Simulation summary

According to r2SCAN+SOC, KNa₂TlCl₆ (space group R3, rhombohedral) has a r2SCAN band gap with spin-orbit coupling of 2.93 eV. According to r2SCAN+SOC, Re₂SCl₈ (space group C2/m, monoclinic) has a r2SCAN band gap with spin-orbit coupling of 0.09 eV. At the r2SCAN+SOC level, Sr₃ScP₃ (space group Pnma, orthorhombic) shows a r2SCAN band gap with spin-orbit coupling of 1.58 eV. At the r2SCAN+SOC level, Ag4GeTe3 (space group Cc) shows a r2SCAN band gap with spin-orbit coupling of 0.26 eV.